Simulation summary

We ran rMS-RPBEl on NbPt3S4Se4 in P3m1 (external pressure of 1 GPa) and found that its density of states within about 0.4 eV of the Fermi level is 0.273 states/eV per atom.
When HfO2 in Pbcn (+1.5% uniaxial strain along [001]) is calculated with DFT (PBEsol), the mean electron effective mass is 0.96 m_e.